Simulation summary

1. orthorhombic silicon carbodiimide nitride (Aea2), platinum-for-carbon substitution: r²SCAN nearest-neighbor Pt-N distance (charge state +1) 1.71 Å, Pt off-site displacement, q = +1 0.77 Å, nearest-neighbor Pt-N distance (charge state 0) 1.70 Å, Pt off-site displacement, q = 0 0.36 Å, nearest-neighbor Pt-N distance (charge state -1) 1.75 Å, Pt off-site displacement, q = -1 0.44 Å